First-principles data

When CsKH$_6$SnO$_6$ in R3 (+2% (0001) biaxial strain) is calculated with DFT-PBE, the conduction-band effective mass is 0.44 m0.